Computed values

crystal, space group, functional, calculated energy band gap [eV]
YSc5N6, P-3m1, HSE06, 0.87